Simulation summary

Task: estimate the r²SCAN result for YIn2Ga2N5 (space group Imm2, No. 44).
Answer: hole mass (harmonic mean over directions) 0.588 m_e

Q: What does DFT-LDA give for AlAsO4 (space group I41/amd, No. 141) (remark: doubtful: it includes the strain energy of another functional's geometry)?
A: The energy of formation is -2.15 eV/atom.
In the lab, AlAsO4 (P3121) shows a formation enthalpy of -1431.1 kJ/mol (298.15 K).

Q: What does HSE give for NaBeAs (space group P-6m2, No. 187) (at the lattice parameters of NaBeP)?
A: The calculated smallest direct gap is 1.857 eV.

Q: What does GGA-PBEsol give for HfNbC2 (space group P4/mmm, No. 123)?
A: The density of states within about 0.2 eV of the Fermi level is 0.297 states/eV per atom, the mean Fermi velocity is 7.099 10⁵ m/s, the shear modulus (Hill average) is 207.3 GPa, the Young's modulus (Hill average) is 501.7 GPa, the elastic constant C11 is 549.2 GPa and the elastic constant C12 is 193.1 GPa.

Q: What does SevenNet-l3i5 (machine-learned potential) give for ZnFeP2O7 (space group P1, No. 1) (remark: without LO-TO splitting)?
A: The top optical phonon is 1090 cm-1.

Q: What does r²SCAN give for CdHg4Zn3S8 (space group R3m, No. 160)?
A: The density is 6.066 g/cm³, the mean distance to the nearest neighbour is 2.433 Å, the lattice constant a is 4.020 Å, the lattice constant c is 80.25 Å and the mean distance from the S site to its 4 nearest neighbours is 2.481 Å.

Q: What does HSE12s give for BaMgAu2 (space group R-3m)?
A: The calculated band gap is 0.00 eV.

Q: What does r²SCAN give for TiCu2Ga (space group P4/mmm, No. 123)?
A: The resistivity from phonons at 300 K (in the basal plane) is 38.95 μΩ cm, the resistivity from phonons at 300 K (along c) is 16.38 μΩ cm, the electron-phonon coupling constant λ is 0.532 and the electrons' mean free path at 300 K is 3.133 nm.

Task: estimate the r²SCAN result for Sr2CuO3 (space group Immm) (+2.4% biaxial strain in the (001) plane).
Answer: density of states within about 0.2 eV of the Fermi level 0.112 states/eV per atom, energy relative to the unstrained cell 9.262 meV/atom and mean in-plane stress, positive in tension 4.061 GPa

Task: estimate the LC-ωPBE result for ordered Cd0.8Zn0.2Te (space group I-4m2, No. 119) (remark: without LO-TO splitting).
Answer: top optical phonon 192 cm-1

Task: estimate the r²SCAN result for Ba4Zr3PbO12 (space group Im-3m, No. 229) (-1.6% strain applied along the [111] axis).
Answer: volume 14.9 Å³/atom

Q: What does PET-OMAD-S (machine-learned potential) give for CaCdBi (space group I4/mmm, No. 139)?
A: The energy of formation is -0.51 eV/atom.

Task: estimate the HSE result for Hf2CuAs4 (space group P-4m2, No. 115) (remark: doubtful: it includes the strain energy of another functional's geometry).
Answer: energy of formation -0.72 eV/atom

Q: What does r²SCAN give for ScZrIr2 (space group Fm-3m, No. 225)?
A: The density is 12.45 g/cm³, the mean distance to the nearest neighbour is 2.825 Å, the lattice constant a is 6.525 Å and the mean distance from the Ir site to its 8 nearest neighbours is 2.825 Å.

Q: What does GGA-PBEsol give for BaTiAs2O8 (space group P-3, No. 147)?
A: The static permittivity is 19.7.

Task: estimate the DFT-LDA result for Sr2ZrPbO6 (space group P21/c, No. 14).
Answer: volume 13.9 Å³/atom